Q: What does r2SCAN give for monoclinic CdPbOCl₂(0 1 0) surface (space group P2₁/c) (6.0 Å film)?
A: The IP is 7.2 eV.

Q: What does r2SCAN give for a thin film exposing the (010) face of VTiO₄ (about 8 Å thick ({100} on the underlying tetragonal axes), with Se for the outermost O)?
A: The IP is 5.2 eV.

Task: estimate the r2SCAN result for the (101) surface of Mg2GeSe4 (space group I-42m) (15.7 Å film).
Answer: IP 6.4 eV

Q: What does LDA give for a sheet of TiS3 (space group Cmcm) (2 layers)?
A: The IP is 5.3 eV.